1. Sn₂BeZnCs₄Te₈ [#9], temperature: 300: r²SCAN+rVV10 κL along the highest-κ direction at 300 K (r2SCAN, BTE) 0.38 W/(m K), mean κ_lat at 300 K with no phonon–isotope scattering (r2SCAN phonon BTE) 0.31 W/(m K), relative weight of four-phonon processes in the scattering of heat-conducting phonons at 300 K (r2SCAN Boltzmann transport) 17.8 %, phonon mean free path at 50% cumulative lattice thermal conductivity at 300 K (BTE, r2SCAN) 16.5 nm, κ_lat along the a axis at 300 K from the phonon Boltzmann equation in r2SCAN 0.38 W/(m K), phonon thermal conductivity along b at 300 K from r²SCAN Boltzmann transport calculations 0.35 W/(m K)